First-principles data

Calculations on a Ge$_{\mathrm{Ag}}^{×}$ center in tetragonal yttrium silver germanide Y$_2$AgGe$_2$ (space group No. 127) (supercell of 30 atoms) with DFT-PBEsol yield a density of states within about 0.4 eV of the Fermi level of 0.408 states/eV per atom.
With DFT-PBEsol, we obtain for tetragonal VPtAl$_2$ intermetallic (space group No. 123) (remark: doubtful: the average over energy may be far from the value at the Fermi level itself, and can even change the other way) a density of states within about 0.4 eV of the Fermi level of 0.750 states/eV per atom.
Calculations on orthorhombic ordered Ti$_5$Ge$_{1.5}$Si$_{1.5}$ (space group No. 38) with AM05 yield a density of states within about 0.4 eV of the Fermi level of 0.744 states/eV per atom.
With DFT-PBEsol, we obtain for a Pd$_{\mathrm{Pt}}$ center in half-Heusler CePtBi (1/8 substitution) a density of states within about 0.4 eV of the Fermi level of 2.621 states/eV per atom, a spin polarisation near the Fermi level of 66.97 %, a net spin moment of the cell of 7.482 μB and a largest spin moment on one atom of 0.803 μB.
With DFT-HSE06, we obtain for IrCo6Ni (space group P-6m2) (remark: doubtful: the run may have ended in a false, metastable or unconverged electronic or spin state) a density of states within about 0.4 eV of the Fermi level of 0.430 states/eV per atom, a spin polarisation near the Fermi level of -53.21 % and a largest spin moment on one atom of 2.156 μB.
With r²SCAN+SOC, we obtain for a v$_{\mathrm{Nb}}^{×}$ center in tetragonal titanium niobium germanide Ti$_2$NbGe$_2$ (space group No. 127) (supercell of 40 atoms) a density of states within about 0.4 eV of the Fermi level of 0.564 states/eV per atom.
Calculations on orthorhombic calcium lanthanum silver silicide CaLaAgSi$_3$ (space group No. 69) with DFT (LDA) yield a density of states within about 0.4 eV of the Fermi level of 0.368 states/eV per atom.
With DFT-r2SCAN, we obtain for a Pd$_{\mathrm{Ge}}$ center in A15 Mo$_3$Ge (space group No. 223) (1/8 substitution) a density of states within about 0.4 eV of the Fermi level of 0.481 states/eV per atom.
With DFT-PBEsol, we obtain for a Si$_{\mathrm{Ge}}$ center in C38-type manganese aluminum germanide (1/8 substitution) a density of states within about 0.4 eV of the Fermi level of 0.567 states/eV per atom, a spin polarisation near the Fermi level of -37.93 %, a net spin moment of the cell of 14.29 μB and a largest spin moment on one atom of 1.816 μB.
Calculations on a v$_{\mathrm{As}}^{×}$ center (8-fold site) in tetragonal neptunium diarsenide (space group No. 129) (supercell of 24 atoms) with DFT-r2SCAN yield a density of states within about 0.4 eV of the Fermi level of 0.680 states/eV per atom, a spin polarisation near the Fermi level of 55.98 %, a net spin moment of the cell of 23.7 μB and a largest spin moment on one atom of 3.127 μB.
Calculations on a Zn$_{\mathrm{Cu}}$ center in monoclinic Ca$_4$Cu intermetallic (space group No. 9) (1/6 substitution) with DFT-r2SCAN yield a density of states within about 0.4 eV of the Fermi level of 0.880 states/eV per atom.
With LAK, we obtain for hexagonal magnesium platinum aluminum germanide Mg$_3$PtAl$_3$Ge$_2$ (space group No. 189) (remark: doubtful) a density of states within about 0.4 eV of the Fermi level of 0.219 states/eV per atom.